## TaAu3 in Fm-3m, No. 225
EAM (force field) results
remark: doubtful: the cell and its end members may not have kept one structure
alloy formation energy referenced to the Im-3m phases of tantalum and gold: 343.7 meV/atom

## TaAu in Pm-3m, No. 221
PET-OMAD-S (machine-learned potential) results
alloy formation energy referenced to the Im-3m phases of tantalum and gold: 125.0 meV/atom